Q: What does rev-vdW-DF2 give for trigonal Sn₂NbSe₂Te₄ [P3m1, No. 156]?
A: The average volume per atom is 28.1 Å^3/atom.

Q: What does DFT-PBEsol give for tetragonal AgKMnTe₂ [I4̄m2, No. 119]?
A: The magnetic moment is 0.00 μ_B/atom.

Q: What does WC give for MnReIr8 [P4/m] (spins up-up-down)?
A: The calculated band gap is 0.00 eV.

Q: What does DFT-r2SCAN give for tetragonal CTe₂ [P4₂/mnm, No. 136] (remark: doubtful: it includes the strain energy of another functional's geometry)?
A: The ΔEf is 1.09 eV atom⁻¹.